Simulation summary

1. Al4LaRhSi2 [No. 123]: r²SCAN field gradient Vzz (Al) 3.14 ×10²¹ V/m², field gradient's asymmetry (Al) 0.80, quadrupole coupling size (Al) 11.1 MHz, highest NQR line (Al) 3.04 MHz, field gradient Vzz (Si) 0.66 ×10²¹ V/m², field gradient's asymmetry (Si) 0.00